Calculated properties

| formula | space group | system | functional | remark | result |
|---|---|---|---|---|---|
| AgRuSc4 | P4/mmm, #123 | - | r²SCAN | - | D(E_F) 0.65 per eV per atom; Sommerfeld constant without mass enhancement 9.24 mJ/(mol K²) |
| AuLaSb2 | I4/mmm, #139 | - | r²SCAN+rVV10 | - | magnitude of C_Q(Au) 50.3 MHz; highest-frequency Au NQR line 25.1 MHz |
| VZr3Te8 | C2/m, #12 | - | r²SCAN+SOC | - | μ_orb of V (spins ∥ b) -0.026 μB |
| AuLaBaSe2S | Cmcm, #63 | - | HSE06+SOC | - | undoped Seebeck coefficient α at 900 K (scattering rate ∝ DOS) -337 uV/K |
| LuAlO3 | Pnma | holes | HSE06+SOC | - | 300 K Seebeck coefficient when doped to 1e+18 carriers per cubic centimeter 600 uV/K; 300 K Seebeck coefficient when doped to 1e+19 carriers per cubic centimeter 404 uV/K; 300 K Seebeck coefficient when doped to 1e+20 carriers per cubic centimeter 224 uV/K; 300 K Seebeck coefficient when doped to 1e+21 carriers per cubic centimeter 102 uV/K |
| Ta3N5 | Cmcm, #63 | point defect W_Ta, 8f position, fractional coordinates 0, 0.13, 0.56, with the compound's decomposition products as reservoirs | r²SCAN with HSE06 band edges | - | ΔH_f (E_F = E_VBM + E_g/2) 0.09 eV |
| NbI3 | C2/c, #15 | - | r²SCAN+rVV10 | - | minimum Nb–I interatomic distance 2.82 Å |
| NiY6Br10 | P-1, #2 | - | r²SCAN+SOC | The undoped crystal's own electrons and holes change the coefficient by 10 μV/K or more up to 10¹⁹ per cm³ at 600 K and up to 10²⁰ at 900 K, and the second set's often at heavier doping and lower temperature too. Those values, of which some even have their sign reversed, hang on the gap, and on giving electrons and holes the same relaxation time. r2SCAN usually makes a gap too narrow. HSE06 gives these bands a gap of 0.86 eV | S (undoped, highest-σ direction, 900 K) -261 uV/K; Seebeck coefficient S of the undoped material at 900 K along the axis of second-highest conductivity -260 uV/K |